Q: What does r²SCAN+rVV10 shifted to the HSE06 gap give for RbReCl4 in Cmcm?
A: The refractive index along the a axis at 589 nm is 2.30, the refractive index along the b axis at 589 nm is 1.47 and the n (E ∥ c, λ = 589 nm) is 1.64.

Q: What does r²SCAN+rVV10 shifted to the HSE06 gap give for trigonal sodium calcium scandium chloride NaCaScCl6 in P-31c, trigonal?
A: The no(589 nm) is 1.75 and the n (E ∥ c, λ = 589 nm) is 1.73.

Task: estimate the r²SCAN shifted to the HSE06 gap + SOC result for tetragonal RbPbBr2Cl in I4/mcm, tetragonal.
Answer: no(589 nm) 2.26 and n (E ∥ c, λ = 589 nm) 2.16

Q: What does r²SCAN shifted to the HSE06 gap give for orthorhombic strontium erbium sulfide SrEr2S4 in Pnma, orthorhombic?
A: The refractive index along the a axis at 589 nm is 2.41, the refractive index along the b axis at 589 nm is 2.47 and the n (E ∥ c, λ = 589 nm) is 2.46.

Task: estimate the r²SCAN+rVV10 shifted to the HSE06 gap result for C10H18Cl2N2O4Zn in C2/c.
Answer: RI at 589 nm (close to the ab-plane normal) 1.59, refractive index along the b axis at 589 nm 1.65 and n(589 nm) at 6° from the a axis 1.66

Task: estimate the r²SCAN+rVV10 shifted to the HSE06 gap result for tetragonal potassium thallium tantalum selenide KTl2TaSe4 in I-42m, tetragonal.
Answer: no(589 nm) 2.88 and n (E ∥ c, λ = 589 nm) 2.62

Q: What does r²SCAN shifted to the HSE06 gap give for rhombohedral bismuth copper fluoride BiCuF6 in R-3, rhombohedral?
A: The no(589 nm) is 2.48 and the n (E ∥ c, λ = 589 nm) is 2.60.

Task: estimate the r²SCAN shifted to the HSE06 gap result for rhombohedral bismuth gallium oxide BiGaO3 in R3c, rhombohedral.
Answer: no(589 nm) 2.39 and n (E ∥ c, λ = 589 nm) 2.33

Q: What does r²SCAN+rVV10 shifted to the HSE06 gap give for monoclinic C15H20Cl2NRh in P21/m, monoclinic?
A: The n(589 nm) at 36° from c is 1.82, the refractive index along the b axis at 589 nm is 1.85 and the n(589 nm) at 53° from the a axis is 1.90.

Task: estimate the r²SCAN+rVV10 shifted to the HSE06 gap result for tetragonal NpO2Br2 in I4/mmm, tetragonal.
Answer: no(589 nm) 2.46 and n (E ∥ c, λ = 589 nm) 3.58

Q: What does r²SCAN+rVV10 shifted to the HSE06 gap give for monoclinic SrSn2GeBr8 in P2/m, monoclinic?
A: The refractive index along the b axis at 589 nm is 2.36, the n(589 nm) at 42° from the a axis is 2.46 and the n(589 nm) at 42° from c is 2.46.

Task: estimate the r²SCAN+U shifted to the HSE06 gap result for Ruddlesden–Popper Sr4Cr3O10.
Answer: no(589 nm) 2.40 and n (E ∥ c, λ = 589 nm) 3.70

Task: estimate the r²SCAN shifted to the HSE06 gap + SOC result for trigonal AgBiSe2 (silver bismuth diselenide) in P-3m1, trigonal.
Answer: no(589 nm) 3.59 and n (E ∥ c, λ = 589 nm) 4.60

Q: What does r²SCAN shifted to the HSE06 gap give for Ac(NO3)2Br in C2/c?
A: The refractive index along the b axis at 589 nm is 1.78, the n(589 nm) at 40° from the a axis is 1.79 and the n(589 nm) at 35° from c is 1.83.

Task: estimate the r²SCAN+rVV10 shifted to the HSE06 gap result for RaPb2Br6 in P-31m.
Answer: no(589 nm) 2.05 and n (E ∥ c, λ = 589 nm) 2.04

Q: What does r²SCAN+rVV10 shifted to the HSE06 gap give for rhombohedral potassium lanthanum cerium sulfide K4La3CeS8 in R-3m, rhombohedral?
A: The no(589 nm) is 2.07 and the n (E ∥ c, λ = 589 nm) is 1.97.